Relaxed structures from a DFT study of Ir on W's site at the 1/2⟨111⟩ 71° mixed dislocation in W (Im-3m)

They can include metastable forms and reference structures, such as a clean host or a free molecule. Learned potentials proposed many of the starting structures, and made any amorphous part.

The defect in the dipole's cell (IrW608), relaxed in PBEsol with the first 420 atoms held:
609
Lattice="37.532 0 -0.4553 1.2473 31.2353 0.4388 0 0 8.1959" pbc="T T T"
W 36.922 8.81 -0.157
W 33.022 10.916 -0.154
W 36.726 13.341 -0.213
W 33.29 2.059 -0.055
W 29.279 4.149 -0.1
W 21.42 4.219 -0.142
W 37.208 4.397 -0.07
W 25.363 6.362 -0.116
W 33.159 6.452 -0.11
W 17.566 6.561 -0.118
W 29.231 8.595 -0.12
W 21.526 8.669 -0.101
W 25.385 10.83 -0.106
W 17.797 11.057 -0.054
W 29.192 13.066 -0.135
W 21.614 13.177 -0.065
W 37.399 0.061 0.01
W 13.908 8.953 -0.039
W 6.756 9.249 0.12
W 10.371 11.446 0.058
W 6.653 13.708 0.131
W 2.994 11.273 0.212
W 3.523 6.744 0.343
W 3.838 2.419 0.469
W 7.911 0.322 0.568
W 7.907 4.784 0.565
W 15.943 0.062 0.672
W 11.978 2.424 0.666
W 35.546 11.012 0.735
W 35.432 15.554 0.689
W 24.043 4.155 0.781
W 31.907 4.207 0.823
W 16.131 4.413 0.751
W 27.957 6.356 0.797
W 20.171 6.474 0.792
W 35.771 6.537 0.798
W 12.288 6.76 0.789
W 24.091 8.611 0.802
W 31.803 8.641 0.783
W 16.423 8.842 0.838
W 27.934 10.818 0.79
W 20.313 10.959 0.836
W 24.13 13.098 0.822
W 31.718 13.124 0.751
W 35.968 2.169 0.872
W 12.826 11.303 0.92
W 16.62 13.393 0.892
W 16.709 17.959 0.935
W 9.076 9.259 1.008
W 9.16 13.718 0.997
W 12.926 15.843 0.955
W 9.161 18.182 1.005
W 5.337 20.39 1.029
W 12.977 20.359 0.983
W 1.452 22.523 1.033
W 9.16 22.655 1.008
W 13.052 24.835 1.013
W 5.264 24.85 1.003
W 1.271 26.945 0.972
W 9.16 27.111 1.008
W 5.193 29.272 0.968
W 13.122 29.267 1.047
W 5.451 11.428 1.072
W 1.678 13.475 1.123
W 5.385 15.907 1.051
W 1.591 18.018 1.079
W 1.912 8.925 1.174
W 2.36 4.516 1.311
W 6.277 6.861 1.318
W 2.561 0.18 1.399
W 6.558 2.53 1.437
W 37.383 29.07 1.386
W 10.575 0.283 1.526
W 37.806 20.226 1.523
W 37.581 24.701 1.46
W 14.682 2.297 1.61
W 10.719 4.663 1.593
W 34.229 13.221 1.635
W 37.92 15.684 1.569
W 26.66 4.128 1.707
W 18.784 4.309 1.671
W 34.549 4.293 1.742
W 22.768 6.404 1.702
W 30.556 6.389 1.712
W 14.949 6.658 1.708
W 26.66 8.584 1.707
W 18.968 8.748 1.732
W 34.368 8.715 1.682
W 30.483 10.849 1.685
W 22.843 10.88 1.731
W 26.659 13.057 1.709
W 11.452 9.096 1.848
W 15.3 11.17 1.795
W 19.111 13.28 1.779
W 15.421 15.735 1.838
W 7.911 11.514 1.931
W 11.654 13.638 1.864
W 7.902 15.95 1.929
W 11.69 18.141 1.892
W 15.507 20.279 1.878
W 7.886 20.421 1.924
W 4.017 22.598 1.932
W 11.729 22.629 1.912
W 7.863 24.883 1.917
W 3.912 27.032 1.891
W 11.777 27.084 1.933
W 7.839 29.327 1.903
W 4.376 9.074 2.019
W 4.16 13.613 1.998
W 4.102 18.114 1.963
W 15.78 29.173 1.978
W 0.517 11.131 2.072
W 0.861 6.637 2.158
W 35.952 31.177 2.249
W 5.245 0.282 2.342
W 1.129 2.289 2.257
W 5.096 4.655 2.27
W 9.261 2.533 2.429
W 13.256 0.18 2.469
W 17.369 2.176 2.541
W 9.531 6.867 2.54
W 36.726 13.341 2.519
W 32.94 15.429 2.542
W 36.627 17.897 2.471
W 29.279 4.149 2.632
W 21.42 4.219 2.59
W 13.451 4.529 2.555
W 25.363 6.362 2.616
W 33.159 6.452 2.622
W 17.566 6.561 2.614
W 29.231 8.595 2.612
W 21.526 8.669 2.631
W 36.922 8.81 2.575
W 25.385 10.83 2.626
W 33.022 10.916 2.578
W 29.192 13.066 2.597
W 37.399 0.061 2.742
W 33.29 2.059 2.677
W 37.208 4.397 2.662
W 13.908 8.953 2.693
W 17.797 11.057 2.678
W 21.614 13.177 2.667
W 14.137 13.515 2.74
W 17.91 15.619 2.723
W 10.371 11.446 2.79
W 10.42 15.925 2.807
W 14.206 18.062 2.78
W 6.628 18.173 2.849
W 10.435 20.409 2.82
W 6.588 22.644 2.835
W 14.294 22.57 2.815
W 2.66 24.786 2.824
W 10.456 24.877 2.831
W 6.541 27.09 2.815
W 2.529 29.18 2.769
W 10.478 29.326 2.844
W 6.756 9.249 2.852
W 2.994 11.273 2.944
W 6.653 13.708 2.863
W 2.88 15.809 2.904
W 2.798 20.323 2.869
W 14.401 27.02 2.856
W 3.523 6.744 3.075
W 3.838 2.419 3.201
W 7.911 0.322 3.3
W 7.907 4.784 3.297
W 15.943 0.062 3.404
W 11.978 2.424 3.398
W 35.432 15.554 3.421
W 24.043 4.155 3.513
W 16.131 4.413 3.483
W 27.957 6.356 3.529
W 20.171 6.474 3.524
W 35.771 6.537 3.53
W 12.288 6.76 3.521
W 24.091 8.611 3.534
W 31.803 8.641 3.515
W 27.934 10.818 3.522
W 35.546 11.012 3.467
W 31.718 13.124 3.483
W 35.968 2.169 3.604
W 31.907 4.207 3.555
W 16.423 8.842 3.57
W 20.313 10.959 3.568
W 24.13 13.098 3.554
W 16.62 13.393 3.624
W 9.076 9.259 3.741
W 12.826 11.303 3.652
W 9.16 13.718 3.729
W 12.926 15.843 3.687
W 16.709 17.959 3.667
W 9.161 18.182 3.737
W 12.977 20.359 3.715
W 9.16 22.655 3.74
W 13.052 24.835 3.745
W 5.264 24.85 3.735
W 1.271 26.945 3.704
W 9.16 27.111 3.74
W 5.193 29.272 3.7
W 5.451 11.428 3.804
W 5.385 15.907 3.783
W 1.591 18.018 3.811
W 5.337 20.39 3.761
W 1.452 22.523 3.765
W 13.122 29.267 3.779
W 1.912 8.925 3.906
W 1.678 13.475 3.855
W 2.36 4.516 4.043
W 6.277 6.861 4.05
W 2.561 0.18 4.131
W 37.383 29.07 4.118
W 6.558 2.53 4.169
W 37.581 24.701 4.192
W 10.576 0.283 4.258
W 14.682 2.297 4.342
W 10.719 4.663 4.325
W 37.92 15.684 4.301
W 37.806 20.226 4.255
W 26.66 4.128 4.439
W 18.784 4.309 4.403
W 22.768 6.404 4.434
W 30.556 6.389 4.444
W 14.949 6.658 4.44
W 26.66 8.584 4.439
W 34.368 8.715 4.414
W 30.483 10.849 4.417
W 26.659 13.057 4.441
W 34.229 13.221 4.367
W 34.549 4.293 4.474
W 18.968 8.748 4.464
W 22.843 10.88 4.463
W 15.3 11.17 4.526
W 19.111 13.28 4.511
W 11.452 9.096 4.58
W 11.655 13.638 4.596
W 15.421 15.735 4.57
W 11.69 18.141 4.624
W 15.507 20.279 4.61
W 11.729 22.629 4.644
W 7.863 24.883 4.649
W 3.912 27.032 4.623
W 7.839 29.327 4.635
W 7.911 11.514 4.663
W 4.16 13.613 4.73
W 7.902 15.95 4.661
W 4.102 18.114 4.695
W 7.886 20.421 4.656
W 4.017 22.598 4.664
W 11.777 27.084 4.665
W 15.78 29.173 4.71
W 4.376 9.074 4.751
W 0.517 11.131 4.804
W 0.861 6.637 4.89
W 1.129 2.289 4.989
W 5.096 4.655 5.002
W 35.952 31.177 4.981
W 5.245 0.282 5.074
W 13.256 0.18 5.201
W 9.261 2.533 5.161
W 36.627 17.897 5.203
W 17.369 2.176 5.273
W 21.42 4.219 5.322
W 13.451 4.529 5.287
W 25.363 6.362 5.348
W 17.566 6.561 5.346
W 9.53 6.866 5.272
W 29.231 8.595 5.344
W 36.922 8.81 5.307
W 33.022 10.916 5.31
W 29.192 13.066 5.329
W 36.726 13.341 5.251
W 32.94 15.429 5.274
W 33.29 2.059 5.409
W 29.279 4.149 5.364
W 37.207 4.397 5.394
W 33.159 6.452 5.354
W 21.526 8.669 5.363
W 13.908 8.953 5.425
W 25.385 10.83 5.358
W 17.797 11.057 5.41
W 21.614 13.177 5.399
W 37.399 0.061 5.474
W 10.371 11.446 5.522
W 14.137 13.515 5.472
W 17.91 15.619 5.455
W 10.42 15.925 5.539
W 14.206 18.062 5.511
W 14.294 22.57 5.547
W 6.541 27.09 5.547
W 2.529 29.18 5.501
W 6.756 9.249 5.584
W 6.653 13.708 5.595
W 2.88 15.809 5.636
W 6.628 18.173 5.581
W 2.798 20.323 5.601
W 10.435 20.409 5.552
W 6.588 22.644 5.567
W 2.66 24.786 5.556
W 10.456 24.877 5.563
W 14.401 27.02 5.588
W 10.478 29.326 5.576
W 2.994 11.273 5.676
W 3.523 6.744 5.807
W 3.838 2.419 5.933
W 7.911 0.322 6.032
W 7.907 4.784 6.029
W 15.943 0.062 6.136
W 11.978 2.424 6.13
W 24.043 4.155 6.245
W 16.131 4.413 6.215
W 31.803 8.641 6.246
W 35.546 11.012 6.199
W 31.718 13.124 6.215
W 35.432 15.554 6.153
W 35.968 2.169 6.336
W 31.907 4.207 6.287
W 27.957 6.356 6.261
W 20.171 6.474 6.256
W 35.771 6.537 6.262
W 12.288 6.76 6.253
W 24.091 8.611 6.266
W 16.423 8.842 6.302
W 27.934 10.818 6.254
W 20.313 10.959 6.3
W 24.13 13.098 6.286
W 12.826 11.303 6.384
W 16.62 13.393 6.356
W 12.926 15.843 6.419
W 16.709 17.959 6.399
W 12.977 20.359 6.447
W 1.271 26.945 6.436
W 5.193 29.272 6.432
W 9.076 9.26 6.472
W 5.451 11.428 6.536
W 9.16 13.718 6.46
W 5.385 15.907 6.515
W 1.591 18.018 6.543
W 9.161 18.182 6.469
W 5.337 20.39 6.493
W 1.452 22.523 6.497
W 9.16 22.655 6.472
W 13.052 24.835 6.477
W 5.264 24.85 6.467
W 9.16 27.111 6.472
W 13.122 29.267 6.511
W 1.912 8.925 6.638
W 1.678 13.475 6.587
W 2.36 4.516 6.775
W 6.277 6.861 6.782
W 2.561 0.18 6.863
W 6.558 2.53 6.901
W 37.581 24.701 6.924
W 37.383 29.07 6.85
W 10.575 0.283 6.99
W 37.92 15.684 7.033
W 37.806 20.226 6.987
W 14.682 2.297 7.074
W 18.784 4.309 7.135
W 10.719 4.663 7.057
W 34.368 8.715 7.146
W 30.483 10.849 7.149
W 34.229 13.221 7.099
W 26.66 4.128 7.171
W 34.549 4.293 7.206
W 22.768 6.404 7.166
W 30.556 6.389 7.176
W 14.949 6.658 7.172
W 26.66 8.584 7.171
W 18.968 8.748 7.196
W 22.843 10.88 7.195
W 26.659 13.057 7.173
W 19.111 13.28 7.243
W 11.452 9.096 7.312
W 15.3 11.17 7.259
W 11.654 13.638 7.328
W 15.421 15.735 7.302
W 15.507 20.279 7.342
W 7.911 11.514 7.395
W 7.902 15.95 7.393
W 4.102 18.114 7.427
W 11.69 18.141 7.356
W 7.886 20.421 7.388
W 4.017 22.598 7.396
W 11.729 22.629 7.376
W 7.863 24.883 7.381
W 3.912 27.032 7.355
W 11.777 27.084 7.397
W 15.78 29.173 7.442
W 7.839 29.327 7.367
W 4.376 9.074 7.483
W 0.517 11.131 7.536
W 4.16 13.613 7.462
W 0.861 6.637 7.622
W 1.129 2.289 7.721
W 5.096 4.655 7.734
W 35.952 31.177 7.713
W 5.245 0.282 7.806
W 13.256 0.18 7.933
W 9.261 2.532 7.893
W 36.627 17.897 7.935
W 17.369 2.176 8.005
W 13.451 4.529 8.019
W 9.531 6.866 8.004
W 32.94 15.429 8.006
W 14.137 13.515 8.204
W 17.91 15.619 8.187
W 14.206 18.062 8.244
W 2.529 29.18 8.234
W 10.42 15.925 8.271
W 6.628 18.173 8.313
W 2.798 20.323 8.333
W 10.435 20.409 8.284
W 6.588 22.644 8.299
W 14.294 22.57 8.279
W 2.66 24.786 8.288
W 10.456 24.877 8.295
W 14.401 27.02 8.32
W 6.541 27.09 8.279
W 10.478 29.326 8.308
W 2.88 15.809 8.368
W 25.341 1.909 -0.129
W 22.378 26.692 0.162
W 22.573 31.046 0.248
Ir 27.171 24.266 0.34
W 26.568 28.68 0.289
W 30.753 26.592 0.448
W 30.578 30.963 0.373
W 34.698 28.954 0.458
W 35.301 20.107 0.641
W 34.972 24.601 0.555
W 20.044 2.06 0.736
W 31.656 17.632 0.717
W 31.43 22.176 0.685
W 27.979 1.911 0.811
W 27.919 15.293 0.784
W 24.164 17.598 0.846
W 27.893 19.745 0.782
W 20.399 15.501 0.875
W 20.513 20.062 0.918
W 24.342 22.147 0.86
W 16.848 22.491 0.981
W 20.858 24.574 1.01
W 17.037 26.931 1.043
W 25.149 26.475 1.114
W 21.149 28.931 1.105
W 25.249 30.939 1.19
W 29.275 28.709 1.279
W 33.263 31.064 1.316
W 29.662 24.365 1.441
W 33.478 26.73 1.406
W 33.907 22.313 1.537
W 34.139 17.766 1.591
W 30.357 19.829 1.637
W 22.701 1.965 1.667
W 30.628 1.97 1.747
W 30.434 15.336 1.662
W 26.659 17.526 1.715
W 26.71 21.988 1.712
W 22.895 15.393 1.758
W 19.198 17.842 1.82
W 22.986 19.935 1.789
W 19.386 22.393 1.874
W 23.488 24.457 1.928
W 15.649 24.766 1.923
W 19.69 26.824 1.965
W 23.864 28.781 2.047
W 19.883 31.174 2.043
W 27.91 30.908 2.147
W 27.96 26.447 2.16
W 31.992 28.828 2.247
W 36.15 26.843 2.33
W 36.43 22.426 2.416
W 32.347 24.496 2.382
W 32.818 19.972 2.499
W 25.341 1.908 2.603
W 25.402 15.315 2.638
W 29.163 17.541 2.581
W 29.045 22.002 2.609
W 21.68 17.716 2.703
W 25.437 19.788 2.657
W 18.018 20.18 2.767
W 21.889 22.273 2.755
W 18.249 24.679 2.831
W 26.206 24.353 2.891
W 22.376 26.694 2.896
W 18.456 29.062 2.906
W 26.572 28.683 3.015
W 22.574 31.045 2.977
W 30.578 30.961 3.104
W 30.754 26.593 3.184
W 34.698 28.955 3.189
W 34.967 24.602 3.289
W 31.655 17.635 3.447
W 35.301 20.107 3.373
W 31.437 22.177 3.418
W 27.979 1.912 3.542
W 20.045 2.06 3.468
W 27.918 15.294 3.517
W 27.894 19.741 3.515
W 20.399 15.501 3.607
W 24.162 17.599 3.577
W 20.511 20.061 3.647
W 24.342 22.129 3.586
W 16.848 22.491 3.714
W 20.864 24.575 3.742
W 17.037 26.932 3.776
W 21.147 28.935 3.837
W 25.105 26.549 3.865
W 25.248 30.945 3.92
W 29.271 28.706 4.006
W 33.263 31.063 4.047
W 33.476 26.732 4.141
W 29.602 24.378 4.159
W 34.138 17.766 4.323
W 33.906 22.313 4.271
W 22.702 1.964 4.399
W 30.434 15.336 4.395
W 26.66 17.528 4.448
W 30.357 19.826 4.372
W 26.715 22.013 4.439
W 30.627 1.97 4.479
W 22.894 15.393 4.49
W 22.98 19.922 4.522
W 19.197 17.842 4.553
W 19.382 22.395 4.606
W 23.525 24.464 4.67
W 15.649 24.767 4.655
W 19.691 26.822 4.697
W 23.855 28.792 4.784
W 19.883 31.172 4.775
W 27.921 26.443 4.875
W 27.911 30.911 4.879
W 31.994 28.831 4.978
W 36.431 22.427 5.147
W 32.318 24.497 5.11
W 36.15 26.843 5.062
W 32.821 19.971 5.23
W 25.342 1.908 5.335
W 29.161 17.542 5.313
W 29.045 22.007 5.333
W 25.401 15.316 5.37
W 21.68 17.716 5.435
W 25.439 19.798 5.384
W 18.018 20.18 5.499
W 21.887 22.271 5.478
W 18.249 24.678 5.564
W 22.375 26.699 5.628
W 18.456 29.061 5.638
W 26.318 24.375 5.727
W 26.562 28.702 5.744
W 22.573 31.046 5.711
W 30.58 30.964 5.834
W 30.753 26.602 5.913
W 34.698 28.955 5.922
W 34.969 24.602 6.02
W 35.301 20.107 6.105
W 20.044 2.062 6.201
W 27.919 15.293 6.248
W 31.655 17.633 6.179
W 31.43 22.176 6.16
W 27.979 1.912 6.275
W 20.399 15.501 6.339
W 24.164 17.599 6.31
W 27.898 19.75 6.253
W 24.319 22.118 6.314
W 20.508 20.06 6.381
W 16.847 22.491 6.446
W 20.872 24.576 6.474
W 17.036 26.932 6.507
W 25.113 26.535 6.613
W 21.147 28.933 6.57
W 29.28 28.725 6.735
W 25.249 30.944 6.655
W 33.263 31.064 6.78
W 29.603 24.398 6.872
W 33.474 26.728 6.87
W 33.907 22.314 7.001
W 22.701 1.965 7.132
W 30.434 15.337 7.126
W 34.139 17.765 7.054
W 30.362 19.821 7.104
W 30.626 1.969 7.211
W 22.894 15.392 7.222
W 26.657 17.53 7.18
W 26.669 22.032 7.167
W 19.198 17.841 7.285
W 22.979 19.919 7.253
W 19.387 22.393 7.339
W 23.52 24.455 7.389
W 15.648 24.766 7.387
W 19.694 26.823 7.428
W 23.858 28.79 7.519
W 19.883 31.173 7.507
W 27.968 26.529 7.574
W 27.91 30.914 7.613
W 31.995 28.831 7.71
W 32.328 24.496 7.842
W 36.15 26.843 7.794
W 36.431 22.426 7.879
W 29.162 17.542 8.045
W 32.819 19.972 7.965
W 25.401 15.316 8.101
W 25.436 19.801 8.115
W 29.024 22.017 8.058
W 21.681 17.717 8.169
W 18.018 20.18 8.232
W 21.893 22.272 8.214
W 18.251 24.678 8.293
W 18.456 29.061 8.37
